compound  space group  functional  remark  theoretical band gap of the surface at the semilocal level [eV]
monoclinic InAlSe₂  C2/c, No. 15  a search for surface states (r²SCAN+rVV10)  -  1.39
CaHfN2  P4/nmm  a search for surface states (r²SCAN)  may differ on a face or cut of like energy  2.12
In7Te10  R32  a search for surface states (r²SCAN+rVV10)  may differ on a face or cut of like energy; a learned potential puts a cut that couldn't be used 0.11 J/m² lower  1.21
cubic PbI₂ (lead diiodide)  Fd3̄m, No. 227  a search for surface states (r²SCAN+rVV10)  may differ on a face or cut of like energy  2.56
orthorhombic BeSiN₂ (beryllium silicon nitride)  Pmc2₁, No. 26  a search for surface states (r²SCAN)  -  5.40
orthorhombic Mg₃SeS₂  Cmcm, No. 63  a search for surface states (r²SCAN+rVV10)  may differ on a face or cut of like energy  3.16